Relaxed structures from a DFT study of these cases:
- H2 adsorbed on amorphous SiO2 with 4.1 OH per nm², carrying the product of O-H* + Mo(MeCp)(CO)2(NO) → O-Mo(CO)2(NO)* + MeCpH
- the reaction Mo(CO)2(NO)* + H2 → MoH(CO)2(NO)* + H* (with that H on an atom that held the fragment) on amorphous SiO2 with 4.1 OH per nm², carrying the product of O-H* + Mo(MeCp)(CO)2(NO) → O-Mo(CO)2(NO)* + MeCpH
- the reaction Mo(CO)2(NO)* + H2 → Mo(CO)(NO)(H2)* + CO on amorphous SiO2 with 4.1 OH per nm², carrying the product of O-H* + Mo(MeCp)(CO)2(NO) → O-Mo(CO)2(NO)* + MeCpH

They can include metastable forms and reference structures, such as a clean host or a free molecule. Learned potentials proposed many of the starting structures, and made any amorphous part.

A slab (C2H13MoNO63Si29), relaxed in r2SCAN+rVV10 with the first 34 atoms held:
109
Lattice="12.0481 0 0 -0.1842 12.0409 0 0 0 27.5" pbc="T T F"
H 6.495 8.504 6
H 1.397 2.37 6.221
H 5.891 4.253 6.189
H 11.44 11.547 6.236
O 0.269 11.59 6.618
O 0.771 2.226 6.933
O 8.161 3.645 7.092
H 10.634 4.226 7.212
Si 6.606 3.958 7.436
Si 6.571 8.685 7.449
Si 0.771 0.764 7.654
O 7.192 10.182 7.744
H 2.94 4.14 7.884
Si 9.444 3.98 8.027
O 5.941 2.668 8.148
O 7.549 7.546 8.092
O 5.076 8.57 8.086
O 2.237 0.405 8.21
O 6.488 5.182 8.481
O 9.145 0.083 8.704
O 11.695 0.874 8.784
O 9.067 5.368 8.81
O 3.884 10.753 8.875
O 9.703 2.679 8.951
Si 7.654 6.183 8.968
Si 7.948 10.878 9
Si 3.326 0.06 9.346
Si 10.2 1.178 9.301
Si 4.285 9.267 9.312
O 8.806 9.659 9.647
O 2.968 8.441 9.835
O 6.863 11.426 10.101
O 5.329 9.28 10.562
O 2.308 11.819 10.685
Si 3.026 4.306 9.33
O 3.053 5.902 9.456
O 4.47 1.159 9.658
Si 5.36 2.509 9.656
O 4.388 3.74 9.984
O 1.812 3.635 10.168
O 7.32 6.45 10.523
Si 2.861 7.022 10.571
O 6.551 2.597 10.757
O 10.356 1.094 10.901
O 1.405 6.783 11.249
Si 9.166 9.472 11.226
O 11.729 3.28 11.531
O 10.629 10.051 11.515
O 4.124 7.048 11.598
O 9.048 3.181 11.738
Si 1.294 3.334 11.673
O 9.006 7.961 11.747
Si 7.086 11.503 11.708
Si 7.625 2.427 11.948
Si 10.457 2.368 11.907
Si 4.984 8.399 11.927
O 7.992 0.855 12.036
Si 7.679 7.045 11.978
Si 2 0.303 12.129
O 8.109 10.326 12.115
O 1.957 1.939 12.212
O 0.311 11.836 12.353
O 6.415 7.935 12.524
O 1.636 4.595 12.67
Si 1.137 6.151 12.72
O 5.836 11.405 12.731
Si 11.396 10.637 12.808
O 4.025 9.275 12.888
O 8.013 5.901 13.047
O 4.576 4.408 13.063
O 11.665 6.212 13.3
O 0.214 9.382 13.343
O 2.739 11.629 13.254
O 10.725 1.847 13.401
O 7.073 2.777 13.427
O 1.913 7.207 13.699
O 10.359 11.288 13.897
Si 3.371 10.303 13.959
C 4.971 4.522 14.133
H 7.78 10.14 14.223
Si 1.136 8.5 14.347
Si 5.924 11.374 14.389
Si 10.273 0.753 14.501
Si 8.473 5.717 14.604
Si 7.347 1.932 14.797
O 9.188 4.228 14.765
O 8.741 1.119 14.862
Si 11.245 6.558 14.857
O 9.661 6.811 14.913
O 2.265 9.526 14.866
O 7.162 10.472 14.882
O 4.535 10.786 14.95
O 6.178 0.844 14.964
H 10.094 4.219 15.112
O 0.075 7.83 15.388
O 7.253 5.798 15.602
O 11.529 5.248 15.794
O 11.095 0.955 15.877
H 11.941 0.522 15.996
O 7.203 3.012 16.036
H 8.013 3.569 15.987
Mo 5.567 4.703 16.003
H 0.378 5.01 16.04
C 4.311 6.201 16.169
O 3.528 7.036 16.29
N 4.196 3.611 16.466
O 3.302 2.896 16.728
H 6.391 4.61 17.941
H 5.972 5.257 17.964

A slab (C2H11MoNO63Si29), relaxed in r2SCAN+rVV10 with the first 34 atoms held:
107
Lattice="12.0481 0 0 -0.1842 12.0409 0 0 0 27.5" pbc="T T F"
H 6.495 8.504 6
H 1.397 2.37 6.221
H 5.891 4.253 6.189
H 11.44 11.547 6.236
O 0.269 11.59 6.618
O 0.771 2.226 6.933
O 8.161 3.645 7.092
H 10.634 4.226 7.212
Si 6.606 3.958 7.436
Si 6.571 8.685 7.449
Si 0.771 0.764 7.654
O 7.192 10.182 7.744
H 2.94 4.14 7.884
Si 9.444 3.98 8.027
O 5.941 2.668 8.148
O 7.549 7.546 8.092
O 5.076 8.57 8.086
O 2.237 0.405 8.21
O 6.488 5.182 8.481
O 9.145 0.083 8.704
O 11.695 0.874 8.784
O 9.067 5.368 8.81
O 3.884 10.753 8.875
O 9.703 2.679 8.951
Si 7.654 6.183 8.968
Si 7.948 10.878 9
Si 3.326 0.06 9.346
Si 10.2 1.178 9.301
Si 4.285 9.267 9.312
O 8.806 9.659 9.647
O 2.968 8.441 9.835
O 6.863 11.426 10.101
O 5.329 9.28 10.562
O 2.308 11.819 10.685
Si 3.027 4.309 9.33
O 3.051 5.904 9.458
O 4.469 1.16 9.658
Si 5.359 2.51 9.656
O 4.39 3.744 9.981
O 1.814 3.639 10.17
O 7.321 6.45 10.524
Si 2.859 7.024 10.574
O 6.55 2.598 10.757
O 10.351 1.089 10.9
O 1.401 6.789 11.249
Si 9.166 9.475 11.226
O 11.725 3.275 11.517
O 10.63 10.052 11.514
O 4.122 7.047 11.602
O 9.048 3.181 11.732
Si 1.288 3.337 11.672
O 9.006 7.964 11.747
Si 7.086 11.504 11.707
Si 7.625 2.43 11.947
Si 10.455 2.366 11.902
Si 4.984 8.399 11.928
O 7.989 0.858 12.039
Si 7.68 7.047 11.976
Si 1.999 0.307 12.127
O 8.11 10.329 12.115
O 1.953 1.942 12.211
O 0.309 11.841 12.349
O 6.415 7.934 12.524
O 1.605 4.6 12.671
Si 1.122 6.159 12.719
O 5.835 11.406 12.73
Si 11.397 10.641 12.805
O 4.027 9.278 12.889
O 8.021 5.902 13.045
O 4.409 4.183 13.081
O 11.65 6.234 13.298
O 0.219 9.39 13.341
O 2.736 11.631 13.253
O 10.725 1.85 13.398
O 7.085 2.786 13.428
O 1.904 7.209 13.7
O 10.36 11.289 13.896
Si 3.372 10.307 13.958
C 4.823 4.372 14.139
H 7.783 10.149 14.222
Si 1.136 8.507 14.348
Si 5.925 11.379 14.388
Si 10.279 0.756 14.499
Si 8.489 5.707 14.595
Si 7.355 1.935 14.794
O 9.211 4.227 14.757
O 8.747 1.122 14.865
Si 11.243 6.574 14.861
O 9.656 6.814 14.925
O 2.268 9.528 14.867
O 7.162 10.477 14.88
O 4.535 10.794 14.949
O 6.183 0.851 14.959
H 10.119 4.219 15.1
O 0.07 7.847 15.39
O 7.249 5.765 15.583
O 11.541 5.262 15.791
O 11.107 0.959 15.871
Mo 5.583 4.667 15.883
H 11.931 0.49 16.009
O 7.212 3.02 16.033
H 8.032 3.559 16.01
H 0.385 5.068 16.086
C 4.313 6.149 16.093
O 3.523 6.969 16.254
N 4.295 3.572 16.544
O 3.482 2.855 16.989

A slab (CH13MoNO62Si29), relaxed in r2SCAN+rVV10 with the first 34 atoms held:
107
Lattice="12.0481 0 0 -0.1842 12.0409 0 0 0 27.5" pbc="T T F"
H 6.495 8.504 6
H 1.397 2.37 6.221
H 5.891 4.253 6.189
H 11.44 11.547 6.236
O 0.269 11.59 6.618
O 0.771 2.226 6.933
O 8.161 3.645 7.092
H 10.634 4.226 7.212
Si 6.606 3.958 7.436
Si 6.571 8.685 7.449
Si 0.771 0.764 7.654
O 7.192 10.182 7.744
H 2.94 4.14 7.884
Si 9.444 3.98 8.027
O 5.941 2.668 8.148
O 7.549 7.546 8.092
O 5.076 8.57 8.086
O 2.237 0.405 8.21
O 6.488 5.182 8.481
O 9.145 0.083 8.704
O 11.695 0.874 8.784
O 9.067 5.368 8.81
O 3.884 10.753 8.875
O 9.703 2.679 8.951
Si 7.654 6.183 8.968
Si 7.948 10.878 9
Si 3.326 0.06 9.346
Si 10.2 1.178 9.301
Si 4.285 9.267 9.312
O 8.806 9.659 9.647
O 2.968 8.441 9.835
O 6.863 11.426 10.101
O 5.329 9.28 10.562
O 2.308 11.819 10.685
Si 3.02 4.303 9.329
O 3.048 5.899 9.455
O 4.472 1.16 9.657
Si 5.358 2.511 9.657
O 4.38 3.739 9.992
O 1.802 3.627 10.158
O 7.321 6.453 10.521
Si 2.86 7.022 10.568
O 6.546 2.611 10.761
O 10.35 1.098 10.902
O 1.402 6.787 11.242
Si 9.169 9.477 11.225
O 11.725 3.288 11.539
O 10.636 10.05 11.505
O 4.126 7.039 11.594
Si 1.292 3.331 11.67
O 9.008 7.967 11.748
Si 7.083 11.505 11.709
O 9.042 3.18 11.757
Si 10.454 2.369 11.911
Si 4.985 8.393 11.927
O 7.973 0.865 12.041
Si 7.61 2.438 11.962
Si 7.684 7.047 11.974
Si 2.002 0.301 12.13
O 8.118 10.338 12.115
O 1.951 1.934 12.201
O 0.313 11.83 12.352
O 6.418 7.929 12.522
O 1.659 4.597 12.651
Si 1.141 6.147 12.711
O 5.835 11.395 12.733
Si 11.401 10.629 12.802
O 4.024 9.266 12.888
O 8.036 5.892 13.026
O 11.668 6.195 13.291
O 0.213 9.371 13.337
O 2.739 11.62 13.251
O 10.738 1.837 13.399
O 7.043 2.791 13.439
O 1.91 7.202 13.692
O 10.363 11.274 13.892
Si 3.368 10.295 13.959
H 7.798 10.162 14.232
Si 1.133 8.491 14.343
Si 5.921 11.365 14.392
Si 10.274 0.74 14.49
Si 8.496 5.664 14.571
O 9.224 4.186 14.722
O 8.736 1.097 14.824
Si 7.348 1.92 14.793
Si 11.254 6.535 14.852
O 9.664 6.764 14.926
O 2.26 9.518 14.865
O 7.151 10.451 14.884
O 6.179 0.835 14.966
O 3.508 2.975 14.95
H 10.138 4.185 15.049
O 4.531 10.777 14.952
O 0.069 7.817 15.379
N 4.329 3.618 15.507
O 7.242 5.703 15.54
O 11.558 5.22 15.778
O 11.081 0.941 15.876
H 11.918 0.495 16.005
H 8.088 3.51 16.005
H 0.417 4.958 15.951
O 7.266 2.976 16.056
Mo 5.641 4.642 16.146
C 4.365 6.125 16.156
O 3.565 6.952 16.187
H 5.347 3.903 17.709
H 4.864 4.725 17.704
